First-principles data

We ran rev-vdW-DF2 on the reaction Mo((CH3)3CN)2(C2H5)Cl* → Mo((CH3)3CN)2(C2H4)Cl* + H* on Mo(110) (remark: this method missed its lab check; a bond is so stretched that an adsorbate may be little more than its pieces) and found that its reaction barrier measured from the adsorbed reactant is 0.47 eV.
We ran rev-vdW-DF2 on the reaction Zr(Cp)* → Zr(cyclo[CCHCHCHCH])* + H* on Si-terminated ZrSi2(021) (axes c < a < b) (remark: this method missed its lab check) and found that its reaction barrier measured from the adsorbed reactant is 1.77 eV.
We ran optB88-vdW//rev-vdW-DF2 on cyclo[C(CHCH$_{2}$)CHCHCHCH]* → cyclo[C(CHCH)CHCHCHCH]* + H* on Ir(211) (remark: the same calculation in rev-vdW-DF2 missed its lab check) and found that its reaction barrier measured from the adsorbed reactant is 0.80 eV.
When the reaction Rh(cod)(Cp)* → Rh(cod)* + (Cp)* on Rh(111) precovered with 3.8 NH per nm² (1.57 nm² cell, cod: 1,5-cyclooctadiene) is calculated with RPBE//rev-vdW-DF2 (remark: only an estimate, as no saddle converged; the reactant is unbound in this method, so this means little), the reaction barrier measured from the adsorbed reactant is 1.13 eV.